At the r2SCAN+rVV10 for the defects, against the other code's G0W0 band edges level, defect chalcopyrite zinc thiogallate shows a p-type doping limit above G0W0's valence-band top of 1.72 eV and a n-type doping limit below G0W0's conduction-band bottom of 0.64 eV.
According to r2SCAN+rVV10 for the defects, against the other code's G0W0 band edges, Mg2ZnAs2 in P3m1 has a p-type doping limit above G0W0's valence-band top of -0.04 eV and a n-type doping limit below G0W0's conduction-band bottom of 0.04 eV.